Formula & Symmetry & Case & Functional & Result \\
\hline
Sr2Ir & - & (110) film, about 8 Å thick, with Rh for the outermost Ir & HSE06 & calculated VBM–CBM gap 0.0 eV \\
NiMgSi (010) & Pnma & 4.0-Å-thick slab & r2SCAN & DOS within ~0.2 eV of E$_F$ 0.465 states/eV per atom \\
AuLaGe & - & (11-20)-oriented film, ~9 Å thick, indexed on the ordered crystal's axes, outermost Au replaced by Cu & HISS & vacuum work function 3.4 eV \\
AgRbBr$_3$ & I4/m & neutral point defect V$_{Rb}$, 30-atom supercell & PBEsol & average outward displacement of the defect's nearest neighbors 0.044 angstrom; largest atomic shift in the host crystal 0.145 angstrom \\